Computed values

Compound; Symmetry; Theory; Formation energy [eV/atom]
Gd11Ir3Br15; P6_3/m; r2SCAN+rVV10; -1.74
Nb2Co2AlSb; I-42d; r²SCAN; -0.39
V8C3N2; C2/m; r²SCAN; -0.77
Tl3SmBi2Se6; C2/m; r2SCAN+rVV10; -0.87
SrCu2Zn3; Cmcm; r²SCAN; -0.21
MgPd3Al6; P2_1/m; r²SCAN; -0.55
Nb4Pt; C2/m; r²SCAN; -0.26
Ca2Rh2Si; C2/c; r²SCAN; -0.78
LiNiCo2F8; Cmmm; r2SCAN+U; -2.41
Cs3Cu2MnCl9; P-3m1; r2SCAN+U+rVV10; -1.58
Zr2FeSb; P2_1/m; r²SCAN; -0.45
Cs2RbYBr6; P21/c; r2SCAN+rVV10; -2.12
Ba2Mg3Zn6; Cmmm; r²SCAN; -0.14
Cs3Ca2H7; I4/mmm; r²SCAN; -0.47
Sc2TiPtN; P4/mmm; r²SCAN; -1.36
SrLaPd; C2/m; r²SCAN; -0.48